Calculated properties

Compound  Symmetry  Functional  Adsorption energy of OH by HSE06 [eV]
monoclinic O11PbTe5(100)  C2/c, no. 15  the study of adsorption in HSE06 (starting from r2SCAN's structures)  2.08
orthorhombic Ni3O4(201)  Cmmm, no. 65  the study of adsorption in HSE06 (starting from r2SCAN's structures)  1.89